DFT results

We ran r2SCAN on CaGa3Al in I4mm (under an applied pressure of 4 GPa) and found that its unit-cell parameter a is 4.252 angstrom, its c-axis lattice parameter is 10.54 angstrom, its D_calc is 4.813 g/cm3, its mean distance to the closest neighbouring atom is 2.635 angstrom, its smallest first-neighbour distance of gallium is 2.430 angstrom and its maximum first-shell Ga–neighbour separation r_max is 2.562 angstrom.